Computed values

compound & space group & theory & energy of formation [eV/atom] \\
\hline
BaLaCu2O4 & Pmma & HSE & -1.93 \\